DFT results

At the DFT-r2SCAN level, a Zn atom (bonded to 4 O; 3.55 Å from the defect) at interstitial H (charge -1; as H on metal; nearest metals Zn at 1.6 Å, Ga at 1.9 Å, Ga at 2.9 Å, Ga at 2.9 Å and Ga at 3.0 Å) in gallium zinc oxide (amorphous, 2 Ga per 1 Zn) (remark: not checked against measurements; a learned potential made the glass; usually not the lowest form at this charge; without the cell's charged background, about 0.2 eV higher per unit of positive charge; with the core hole its sign may differ) shows a Zn 1s binding energy shift in the initial-state approximation, relative to the Zn mean in the pristine film of -0.52 eV and a Zn 1s binding energy shift in the initial-state approximation, relative to the same atom without the defect of 0.04 eV.

At the DFT-r2SCAN level, a Zn atom (bonded to 4 O; 2.63 Å from the defect) at interstitial H (charge -1; as a hydroxyl; nearest metals Zn at 2.2 Å, In at 2.5 Å, Zn at 2.5 Å, Zn at 2.6 Å and Zn at 2.7 Å) in indium zinc oxide (amorphous, 1 In per 2 Zn) (remark: not checked against measurements; a learned potential made the glass; it may ionize in a larger cell; metals trap two of the electrons, and in HSE06 such forms are almost never as stable as charge +1; includes a lasting rearrangement of the glass; without the cell's charged background, about 0.2 eV higher per unit of positive charge; with the core hole its sign may differ) shows a Zn 1s binding energy shift in the initial-state approximation, relative to the Zn mean in the pristine film of 0.09 eV and a Zn 1s binding energy shift in the initial-state approximation, relative to the same atom without the defect of 0.09 eV.

At the DFT-r2SCAN level, a Zn atom (bonded to 3 O and 1 H; to 4 O without the defect; 1.69 Å from the defect) at an O vacancy holding two H (charge 0; as two H on metals; the missing O was bonded to 1 Ga and 3 Zn; nearest metals Ga at 1.7 Å, Zn at 2.2 Å, Zn at 2.4 Å, Zn at 2.5 Å and Zn at 3.3 Å) in gallium zinc oxide (amorphous, 1 Ga per 2 Zn) (remark: not checked against measurements; a learned potential made the glass; includes a lasting rearrangement of the glass; with the core hole its sign may differ) shows a Zn 1s binding energy shift in the initial-state approximation, relative to the Zn mean in the pristine film of 0.66 eV and a Zn 1s binding energy shift in the initial-state approximation, relative to the same atom without the defect of 0.68 eV.

According to DFT-r2SCAN, a Zn atom (bonded to 4 O; 2.95 Å from the defect) at an O vacancy holding one H (charge -1; as H on metal; the missing O was bonded to 1 Ga and 2 Zn; nearest metals Ga at 1.5 Å, Zn at 1.5 Å, Zn at 1.9 Å, Zn at 3.1 Å and Zn at 3.2 Å) in gallium zinc oxide (amorphous, 1 Ga per 5 Zn) (remark: not checked against measurements; a learned potential made the glass; it may ionize in a larger cell; metals trap two of the electrons, and in HSE06 such forms are almost never as stable as charge +1; without the cell's charged background, about 0.2 eV higher per unit of positive charge; with the core hole its sign may differ) has a Zn 1s binding energy shift in the initial-state approximation, relative to the Zn mean in the pristine film of 0.08 eV and a Zn 1s binding energy shift in the initial-state approximation, relative to the same atom without the defect of -0.12 eV.

According to DFT-r2SCAN, a Zn atom (bonded to 4 O; 3.69 Å from the defect) at interstitial H (charge -1; as H on metal; nearest metals In at 1.9 Å, In at 2.5 Å, In at 2.5 Å, Zn at 2.5 Å and Ga at 2.7 Å) in amorphous mixed oxide of indium, gallium and zinc in the atomic proportions 2:1:3 (remark: not checked against measurements; a learned potential made the glass; usually not the lowest form at this charge; without the cell's charged background, about 0.2 eV higher per unit of positive charge; with the core hole its sign may differ) has a Zn 1s binding energy shift in the initial-state approximation, relative to the Zn mean in the pristine film of -0.46 eV and a Zn 1s binding energy shift in the initial-state approximation, relative to the same atom without the defect of -0.03 eV.

According to DFT-r2SCAN, a Zn atom (bonded to 5 O; 3.69 Å from the defect) at interstitial H (charge -1; as a hydroxyl; nearest metals In at 2.4 Å, Zn at 2.4 Å, In at 2.5 Å, Ga at 2.6 Å and In at 3.1 Å) in amorphous mixed oxide of indium, gallium and zinc in the atomic proportions 3:2:1 (remark: not checked against measurements; a learned potential made the glass; metals trap two of the electrons, and in HSE06 such forms are almost never as stable as charge +1; without the cell's charged background, about 0.2 eV higher per unit of positive charge; with the core hole its sign may differ) has a Zn 1s binding energy shift in the initial-state approximation, relative to the Zn mean in the pristine film of -0.12 eV and a Zn 1s binding energy shift in the initial-state approximation, relative to the same atom without the defect of 0.18 eV.

At the DFT-r2SCAN level, a Zn atom (bonded to 4 O; 3.30 Å from the defect) at an O vacancy (charge +2; the missing O was bonded to 1 In and 2 Ga; nearest metals In at 2.2 Å, Ga at 2.4 Å, Ga at 2.8 Å, Ga at 2.9 Å and Zn at 3.0 Å) in amorphous mixed oxide of indium, gallium and zinc in the atomic proportions 1:3:2 (remark: not checked against measurements; a learned potential made the glass; without the cell's charged background, about 0.2 eV higher per unit of positive charge; with the core hole its sign may differ) shows a Zn 1s binding energy shift in the initial-state approximation, relative to the Zn mean in the pristine film of -0.34 eV and a Zn 1s binding energy shift in the initial-state approximation, relative to the same atom without the defect of 0.04 eV.

At the DFT-r2SCAN level, a Zn atom (bonded to 3 O; to 4 O without the defect; 2.16 Å from the defect) at an O vacancy with one H 4.0 Å away (charge -1; as H on metal; the missing O was bonded to 1 In, 1 Ga and 1 Zn; the metals nearest to the vacant site are Ga at 1.4 Å, In at 1.7 Å, Zn at 2.2 Å, Zn at 3.3 Å and In at 3.5 Å) in a-InGaZnO<sub>4</sub> (remark: not checked against measurements; a learned potential made the glass; metals trap two of the electrons, and in HSE06 such forms are almost never as stable as charge +1; without the cell's charged background, about 0.2 eV higher per unit of positive charge; with the core hole its sign may differ) shows a Zn 1s binding energy shift in the initial-state approximation, relative to the Zn mean in the pristine film of 0.74 eV and a Zn 1s binding energy shift in the initial-state approximation, relative to the same atom without the defect of 0.78 eV.

According to DFT-r2SCAN, a Zn atom (bonded to 4 O; 3.47 Å from the defect) at an O vacancy (charge 0; the missing O was bonded to 2 In and 1 Zn; nearest metals Zn at 1.2 Å, In at 1.9 Å, In at 2.1 Å, Zn at 3.2 Å and Zn at 3.4 Å) in indium zinc oxide (amorphous, 1 In per 3 Zn) (remark: not checked against measurements; a learned potential made the glass; with the core hole its sign may differ) has a Zn 1s binding energy shift in the initial-state approximation, relative to the Zn mean in the pristine film of -0.12 eV and a Zn 1s binding energy shift in the initial-state approximation, relative to the same atom without the defect of -0.06 eV.

At the DFT-r2SCAN level, a Zn atom (bonded to 4 O; 3.72 Å from the defect) at an O vacancy holding one H (charge -1; as H on metal; the missing O was bonded to 1 Ga and 3 Zn; nearest metals Zn at 1.5 Å, Ga at 1.7 Å, Zn at 2.0 Å, Zn at 2.3 Å and Ga at 3.5 Å) in amorphous In-Ga-Zn oxide (In:Ga:Zn = 1:3:6) (remark: not checked against measurements; a learned potential made the glass; metals trap two of the electrons, and in HSE06 such forms are almost never as stable as charge +1; without the cell's charged background, about 0.2 eV higher per unit of positive charge; with the core hole its sign may differ) shows a Zn 1s binding energy shift in the initial-state approximation, relative to the Zn mean in the pristine film of -0.09 eV and a Zn 1s binding energy shift in the initial-state approximation, relative to the same atom without the defect of -0.02 eV.

At the DFT-r2SCAN level, a Zn atom (bonded to 5 O; to 4 O without the defect; 2.58 Å from the defect) at an O vacancy (charge +2; the missing O was bonded to 2 In, 1 Ga and 1 Zn; nearest metals In at 2.1 Å, Ga at 2.2 Å, In at 2.3 Å, Zn at 2.6 Å and In at 3.2 Å) in amorphous mixed oxide of indium, gallium and zinc in the atomic proportions 2:3:1 (remark: not checked against measurements; a learned potential made the glass; without the cell's charged background, about 0.2 eV higher per unit of positive charge; with the core hole its sign may differ) shows a Zn 1s binding energy shift in the initial-state approximation, relative to the Zn mean in the pristine film of 0.14 eV and a Zn 1s binding energy shift in the initial-state approximation, relative to the same atom without the defect of 0.32 eV.

According to DFT-r2SCAN, a Zn atom (bonded to 4 O; 3.16 Å from the defect) at interstitial H (charge -1; as a hydroxyl; nearest metals Ga at 2.4 Å, Ga at 2.5 Å, In at 2.6 Å, In at 2.7 Å and Zn at 3.2 Å) in amorphous mixed oxide of indium, gallium and zinc in the atomic proportions 3:1:2 (remark: not checked against measurements; a learned potential made the glass; it may ionize in a larger cell; metals trap two of the electrons, and in HSE06 such forms are almost never as stable as charge +1; without the cell's charged background, about 0.2 eV higher per unit of positive charge; with the core hole its sign may differ) has a Zn 1s binding energy shift in the initial-state approximation, relative to the Zn mean in the pristine film of -0.34 eV and a Zn 1s binding energy shift in the initial-state approximation, relative to the same atom without the defect of 0.04 eV.

According to DFT-r2SCAN, a Zn atom (bonded to 5 O; to 4 O without the defect; 3.22 Å from the defect) at an O vacancy holding one H (charge -1; as H on metal; the missing O was bonded to 3 In; nearest metals In at 1.8 Å, In at 2.0 Å, In at 3.0 Å, In at 3.5 Å and Zn at 3.5 Å) in amorphous In-Zn oxide (In:Zn = 2:1) (remark: not checked against measurements; a learned potential made the glass; it may ionize in a larger cell; metals trap two of the electrons, and in HSE06 such forms are almost never as stable as charge +1; includes a lasting rearrangement of the glass; without the cell's charged background, about 0.2 eV higher per unit of positive charge; with the core hole its sign may differ) has a Zn 1s binding energy shift in the initial-state approximation, relative to the Zn mean in the pristine film of 0.34 eV and a Zn 1s binding energy shift in the initial-state approximation, relative to the same atom without the defect of -0.30 eV.

According to DFT-r2SCAN, a Zn atom (bonded to 4 O; 3.66 Å from the defect) at an O vacancy with one H 2.5 Å away (charge -1; as H on metal; the missing O was bonded to 3 In; the metals nearest to the vacant site are In at 1.9 Å, In at 2.2 Å, In at 2.4 Å, In at 2.5 Å and Ga at 3.6 Å) in amorphous mixed oxide of indium, gallium and zinc in the atomic proportions 5:1:6 (remark: not checked against measurements; a learned potential made the glass; it may ionize in a larger cell; metals trap two of the electrons, and in HSE06 such forms are almost never as stable as charge +1; includes a lasting rearrangement of the glass; without the cell's charged background, about 0.2 eV higher per unit of positive charge; with the core hole its sign may differ) has a Zn 1s binding energy shift in the initial-state approximation, relative to the Zn mean in the pristine film of 0.01 eV and a Zn 1s binding energy shift in the initial-state approximation, relative to the same atom without the defect of -0.02 eV.

At the DFT-r2SCAN level, a Zn atom (bonded to 4 O; 3.16 Å from the defect) at interstitial H (charge -1; as a hydroxyl; nearest metals Zn at 2.5 Å, Zn at 2.6 Å, Zn at 3.0 Å, Ga at 3.0 Å and Zn at 3.2 Å) in amorphous Ga-Zn oxide (Ga:Zn = 1:1) (remark: not checked against measurements; a learned potential made the glass; metals trap two of the electrons; without the cell's charged background, about 0.2 eV higher per unit of positive charge; with the core hole its sign may differ) shows a Zn 1s binding energy shift in the initial-state approximation, relative to the Zn mean in the pristine film of -0.56 eV and a Zn 1s binding energy shift in the initial-state approximation, relative to the same atom without the defect of -0.56 eV.

According to DFT-r2SCAN, a Zn atom (bonded to 5 O; 3.92 Å from the defect) at an O vacancy holding one H (charge -1; as H on metal; the missing O was bonded to 3 Ga; nearest metals Ga at 1.6 Å, Ga at 1.7 Å, Ga at 2.1 Å, Ga at 3.4 Å and Ga at 3.5 Å) in amorphous mixed oxide of indium, gallium and zinc in the atomic proportions 1:4:1 (remark: not checked against measurements; a learned potential made the glass; metals trap two of the electrons, and in HSE06 such forms are almost never as stable as charge +1; without the cell's charged background, about 0.2 eV higher per unit of positive charge; with the core hole its sign may differ) has a Zn 1s binding energy shift in the initial-state approximation, relative to the Zn mean in the pristine film of -0.48 eV and a Zn 1s binding energy shift in the initial-state approximation, relative to the same atom without the defect of -0.15 eV.

At the DFT-r2SCAN level, a Zn atom (bonded to 4 O; 3.50 Å from the defect) at interstitial H (charge -1; as a hydroxyl; nearest metals Ga at 2.3 Å, Zn at 2.4 Å, In at 3.0 Å, Ga at 3.1 Å and In at 3.1 Å) in amorphous mixed oxide of indium, gallium and zinc in the atomic proportions 1:1:2 (remark: not checked against measurements; a learned potential made the glass; it may ionize in a larger cell; metals trap two of the electrons, and in HSE06 such forms are almost never as stable as charge +1; without the cell's charged background, about 0.2 eV higher per unit of positive charge; with the core hole its sign may differ) shows a Zn 1s binding energy shift in the initial-state approximation, relative to the Zn mean in the pristine film of 0.40 eV and a Zn 1s binding energy shift in the initial-state approximation, relative to the same atom without the defect of -0.08 eV.

According to DFT-r2SCAN, a Zn atom (bonded to 4 O; 2.62 Å from the defect) at an O vacancy with one H 2.0 Å away (charge -1; as H on metal; the missing O was bonded to 3 In and 1 Zn; the metals nearest to the vacant site are Zn at 1.5 Å, In at 2.0 Å, In at 2.3 Å, In at 2.8 Å and In at 3.0 Å) in indium zinc oxide (amorphous, 1 In per 1 Zn) (remark: not checked against measurements; a learned potential made the glass; it may ionize in a larger cell; metals trap two of the electrons, and in HSE06 such forms are almost never as stable as charge +1; without the cell's charged background, about 0.2 eV higher per unit of positive charge; with the core hole its sign may differ) has a Zn 1s binding energy shift in the initial-state approximation, relative to the Zn mean in the pristine film of 0.06 eV and a Zn 1s binding energy shift in the initial-state approximation, relative to the same atom without the defect of -0.01 eV.

According to DFT-r2SCAN, a Zn atom (bonded to 4 O; 2.05 Å from the defect) at an O vacancy (charge +2; the missing O was bonded to 4 Zn; nearest metals Zn at 2.0 Å, Zn at 2.1 Å, Zn at 2.3 Å, Zn at 2.5 Å and Zn at 3.3 Å) in indium zinc oxide (amorphous, 1 In per 5 Zn) (remark: not checked against measurements; a learned potential made the glass; includes a lasting rearrangement of the glass; without the cell's charged background, about 0.2 eV higher per unit of positive charge; with the core hole its sign may differ) has a Zn 1s binding energy shift in the initial-state approximation, relative to the Zn mean in the pristine film of 0.42 eV and a Zn 1s binding energy shift in the initial-state approximation, relative to the same atom without the defect of 0.16 eV.

At the DFT-r2SCAN level, a Zn atom (bonded to 5 O; to 4 O without the defect; 2.66 Å from the defect) at interstitial H (charge -1; as a hydroxyl; nearest metals Zn at 2.3 Å, Zn at 2.7 Å, Zn at 2.7 Å, Ga at 2.8 Å and In at 2.8 Å) in amorphous In-Ga-Zn oxide (In:Ga:Zn = 1:1:4) (remark: not checked against measurements; a learned potential made the glass; metals trap two of the electrons, and in HSE06 such forms are almost never as stable as charge +1; includes a lasting rearrangement of the glass; without the cell's charged background, about 0.2 eV higher per unit of positive charge; with the core hole its sign may differ) shows a Zn 1s binding energy shift in the initial-state approximation, relative to the Zn mean in the pristine film of 0.15 eV and a Zn 1s binding energy shift in the initial-state approximation, relative to the same atom without the defect of 0.14 eV.

According to DFT-r2SCAN, a Zn atom (bonded to 4 O; 3.53 Å from the defect) at an O vacancy (charge 0; the missing O was bonded to 3 Ga; nearest metals Ga at 1.6 Å, Ga at 1.7 Å, Ga at 2.3 Å, Ga at 3.2 Å and Ga at 3.3 Å) in gallium zinc oxide (amorphous, 5 Ga per 1 Zn) (remark: not checked against measurements; a learned potential made the glass; includes a lasting rearrangement of the glass; with the core hole its sign may differ) has a Zn 1s binding energy shift in the initial-state approximation, relative to the Zn mean in the pristine film of 0.32 eV and a Zn 1s binding energy shift in the initial-state approximation, relative to the same atom without the defect of -0.09 eV.

At the DFT-r2SCAN level, a Zn atom (bonded to 4 O; 3.43 Å from the defect) at an O vacancy holding one H (charge +1; as H on metal; the missing O was bonded to 3 In; nearest metals In at 2.1 Å, In at 2.3 Å, In at 2.5 Å, In at 3.1 Å and In at 3.2 Å) in amorphous In-Ga-Zn oxide (In:Ga:Zn = 4:1:1) (remark: not checked against measurements; a learned potential made the glass; without the cell's charged background, about 0.2 eV higher per unit of positive charge; with the core hole its sign may differ) shows a Zn 1s binding energy shift in the initial-state approximation, relative to the Zn mean in the pristine film of 0.15 eV and a Zn 1s binding energy shift in the initial-state approximation, relative to the same atom without the defect of -0.14 eV.

At the DFT-r2SCAN level, a Zn atom (bonded to 4 O; 3.51 Å from the defect) at interstitial H (charge -1; as H on metal; nearest metals Zn at 1.7 Å, Zn at 1.8 Å, In at 3.0 Å, Ga at 3.0 Å and In at 3.2 Å) in amorphous mixed oxide of indium, gallium and zinc in the atomic proportions 2:1:2 (remark: not checked against measurements; a learned potential made the glass; usually not the lowest form at this charge; without the cell's charged background, about 0.2 eV higher per unit of positive charge; with the core hole its sign may differ) shows a Zn 1s binding energy shift in the initial-state approximation, relative to the Zn mean in the pristine film of -0.07 eV and a Zn 1s binding energy shift in the initial-state approximation, relative to the same atom without the defect of 0.00 eV.